First-principles data

## oxygen vacancy with 2 incorporated hydrogen atoms near the interface of amorphous Al₂O₃ on amorphous InGaZnO₄, 0.4 Å into the amorphous Al2O3 from interface 2
hybrid DFT (HSE06) results
remark: one site in one model; includes a wider rearrangement of the stack; an unsure charge correction; a lower structure may be missing; the passivant doesn't stay bonded at the defect; not checked against measurements
reaction energy for defect passivation using H₂ molecules as source or sink of atoms, Fermi level at the middle of the amorphous InGaZnO₄ band gap (exothermic negative): -3.54 eV

## an O vacancy with added H near the interface of amorphous SiO2 on amorphous InGaZnO4, 5.6 Å into the amorphous SiO2 from interface 1
hybrid DFT (HSE06) results
remark: one site in one model; the passivant doesn't stay bonded at the defect; an unsure charge correction; its depth differs with its charge; not checked against measurements
reaction energy for defect passivation using H₂ molecules as source or sink of atoms, Fermi level at the middle of the amorphous InGaZnO₄ band gap (exothermic negative): -1.82 eV

## a Si dangling bond (backed by three O) with added H near the interface of SiO2 on Si0.75Ge0.25(110) strained to Si, 4.3 Å into the amorphous SiO2 from interface 2
HISS results
remark: one site in one model; a lower structure may be missing; the same calculation in HSE06 missed its lab check
passivation reaction energy relative to H₂ molecules, with the Fermi level at Si₀.₇₅Ge₀.₂₅ midgap (negative if exothermic): -1.85 eV

## oxygen vacancy with 2 incorporated hydrogen atoms near the interface of amorphous Al₂O₃ on amorphous InGaZn₄O₇, 6.4 Å into the amorphous InGaZn4O7 from interface 1
HISS results
remark: one site in one model; a lower structure may be missing; the passivant doesn't stay bonded at the defect; includes a wider rearrangement of the stack; not checked against measurements
reaction energy for defect passivation using H₂ molecules as source or sink of atoms, Fermi level at the middle of the amorphous InGaZn₄O₇ band gap (exothermic negative): -3.46 eV